Simulation summary

Task: estimate the r2SCAN with HSE06's shift result for amorphous Hf62Ba30Al8 oxide (remark: a learned potential made the glass).
Answer: theoretical optical gap E_opt from Tauc extrapolation 5.44 eV and refractive index at 633 nm 1.948

Task: estimate the r2SCAN with HSE06's shift result for amorphous Hf58La42 oxynitride with 9% N (remark: a learned potential made the glass).
Answer: theoretical optical gap E_opt from Tauc extrapolation 4.30 eV and refractive index at 633 nm 2.137

Q: What does r2SCAN with HSE06's shift give for glassy As25Ge44S31 (remark: a learned potential made the glass; this method failed a lab check: Tauc gap, between like materials)?
A: The theoretical optical gap E_opt from Tauc extrapolation is 0.606 eV.

Q: What does r2SCAN with HSE06's shift give for glassy Si0.27Ta0.27Zr0.24Ti0.22O2.135 (remark: a learned potential made the glass)?
A: The theoretical optical gap E_opt from Tauc extrapolation is 4.48 eV and the refractive index at 633 nm is 1.984.

Q: What does r2SCAN with HSE06's shift give for glassy As28Ge37Sb5Te30 (remark: a learned potential made the glass; this method failed a lab check: Tauc gap, between like materials)?
A: The theoretical optical gap E_opt from Tauc extrapolation is 0.447 eV.

Q: What does r2SCAN with HSE06's shift give for glassy Y0.45Hf0.29Zr0.26O1.775 (remark: a learned potential made the glass)?
A: The theoretical optical gap E_opt from Tauc extrapolation is 5.30 eV and the refractive index at 633 nm is 2.065.

Task: estimate the r2SCAN with HSE06's shift result for glassy Si0.32Al0.28B0.2Zn0.2O1.56 (remark: a learned potential made the glass).
Answer: theoretical optical gap E_opt from Tauc extrapolation 4.92 eV and refractive index at 633 nm 1.587

Task: estimate the r2SCAN with HSE06's shift result for glassy Ge13Sb40Se47 (remark: a learned potential made the glass; this method failed a lab check: Tauc gap, between like materials).
Answer: theoretical optical gap E_opt from Tauc extrapolation 0.791 eV

Q: What does r2SCAN with HSE06's shift give for amorphous Zr84Hf10La6 oxynitride with 8% N (remark: a learned potential made the glass)?
A: The theoretical optical gap E_opt from Tauc extrapolation is 4.05 eV and the refractive index at 633 nm is 2.240.

Task: estimate the r2SCAN with HSE06's shift result for amorphous Al49Y26Si25 oxynitride with 16% N (remark: a learned potential made the glass).
Answer: theoretical optical gap E_opt from Tauc extrapolation 5.25 eV and refractive index at 633 nm 1.805

Task: estimate the r2SCAN with HSE06's shift result for glassy In7Sb55Se8Te30 (remark: a learned potential made the glass; this method failed a lab check: Tauc gap, between like materials).
Answer: theoretical optical gap E_opt from Tauc extrapolation 0.306 eV

Q: What does r2SCAN with HSE06's shift give for glassy Si0.62Al0.32Sr0.06OxNy (N/(N+O) = 0.53) (remark: a learned potential made the glass)?
A: The theoretical optical gap E_opt from Tauc extrapolation is 4.98 eV and the refractive index at 633 nm is 1.842.

Q: What does r2SCAN with HSE06's shift give for amorphous Al51Si29Ca20 oxide (remark: a learned potential made the glass)?
A: The theoretical optical gap E_opt from Tauc extrapolation is 6.12 eV and the refractive index at 633 nm is 1.621.

Task: estimate the r2SCAN with HSE06's shift result for glassy As32Se39Te29 (remark: a learned potential made the glass; this method failed a lab check: Tauc gap, between like materials).
Answer: theoretical optical gap E_opt from Tauc extrapolation 1.01 eV

Q: What does r2SCAN with HSE06's shift give for glassy Si0.39Ca0.35B0.26O1.52 (remark: a learned potential made the glass)?
A: The theoretical optical gap E_opt from Tauc extrapolation is 6.66 eV and the refractive index at 633 nm is 1.593.

Task: estimate the r2SCAN with HSE06's shift result for glassy Al0.51Si0.49OxNy (N/(N+O) = 0.25) (remark: a learned potential made the glass).
Answer: theoretical optical gap E_opt from Tauc extrapolation 5.54 eV and refractive index at 633 nm 1.707

Task: estimate the r2SCAN with HSE06's shift result for glassy Si0.78Sr0.16Al0.06O1.81 (remark: a learned potential made the glass).
Answer: theoretical optical gap E_opt from Tauc extrapolation 6.69 eV and refractive index at 633 nm 1.530

Task: estimate the r2SCAN with HSE06's shift result for amorphous Zr65Ta35 oxide (remark: a learned potential made the glass).
Answer: theoretical optical gap E_opt from Tauc extrapolation 4.83 eV and refractive index at 633 nm 2.184

Q: What does r2SCAN with HSE06's shift give for glassy Ge0.5Se0.5 (remark: a learned potential made the glass; this method failed a lab check: Tauc gap, between like materials)?
A: The theoretical optical gap E_opt from Tauc extrapolation is 0.841 eV.

Task: estimate the r2SCAN with HSE06's shift result for glassy La0.44Ta0.31Al0.25O1.81 (remark: a learned potential made the glass).
Answer: theoretical optical gap E_opt from Tauc extrapolation 5.23 eV and refractive index at 633 nm 1.994

Task: estimate the r2SCAN with HSE06's shift result for glassy Al0.76Ba0.14Hf0.1O1.48 (remark: a learned potential made the glass).
Answer: theoretical optical gap E_opt from Tauc extrapolation 5.95 eV and refractive index at 633 nm 1.721

Q: What does r2SCAN with HSE06's shift give for glassy Hf0.72Si0.28OxNy (N/(N+O) = 0.1) (remark: a learned potential made the glass)?
A: The theoretical optical gap E_opt from Tauc extrapolation is 4.66 eV and the refractive index at 633 nm is 2.009.

Task: estimate the r2SCAN with HSE06's shift result for glassy Si0.78Ge0.16Al0.06O1.97 (remark: a learned potential made the glass).
Answer: theoretical optical gap E_opt from Tauc extrapolation 6.10 eV and refractive index at 633 nm 1.499

Q: What does r2SCAN with HSE06's shift give for glassy Si0.93Ca0.07O1.93 (remark: a learned potential made the glass)?
A: The theoretical optical gap E_opt from Tauc extrapolation is 7.23 eV and the refractive index at 633 nm is 1.492.

Task: estimate the r2SCAN with HSE06's shift result for glassy Si0.63Mg0.37O1.63 (remark: a learned potential made the glass).
Answer: theoretical optical gap E_opt from Tauc extrapolation 6.15 eV and refractive index at 633 nm 1.555

Q: What does r2SCAN with HSE06's shift give for glassy Hf0.89Ti0.11O2 (remark: a learned potential made the glass)?
A: The theoretical optical gap E_opt from Tauc extrapolation is 4.41 eV and the refractive index at 633 nm is 2.093.

Q: What does r2SCAN with HSE06's shift give for glassy Ta0.59Lu0.22Si0.19O2.185 (remark: a learned potential made the glass)?
A: The theoretical optical gap E_opt from Tauc extrapolation is 4.85 eV and the refractive index at 633 nm is 1.937.

Q: What does r2SCAN with HSE06's shift give for glassy Ti0.77Nb0.23O2.115 (remark: a learned potential made the glass)?
A: The theoretical optical gap E_opt from Tauc extrapolation is 4.01 eV and the refractive index at 633 nm is 2.370.

Q: What does r2SCAN with HSE06's shift give for amorphous Si81Ca19 oxynitride with 38% N (remark: a learned potential made the glass)?
A: The theoretical optical gap E_opt from Tauc extrapolation is 5.36 eV and the refractive index at 633 nm is 1.742.

Q: What does r2SCAN with HSE06's shift give for glassy Hf0.64Ti0.36O2 (remark: a learned potential made the glass)?
A: The theoretical optical gap E_opt from Tauc extrapolation is 4.30 eV and the refractive index at 633 nm is 2.197.

Q: What does r2SCAN with HSE06's shift give for glassy Hf0.64Sc0.28Zr0.08OxNy (N/(N+O) = 0.22) (remark: a learned potential made the glass)?
A: The theoretical optical gap E_opt from Tauc extrapolation is 3.63 eV and the refractive index at 633 nm is 2.281.

Task: estimate the r2SCAN with HSE06's shift result for glassy Hf0.67Zr0.33OxNy (N/(N+O) = 0.48) (remark: a learned potential made the glass).
Answer: theoretical optical gap E_opt from Tauc extrapolation 3.09 eV and refractive index at 633 nm 2.530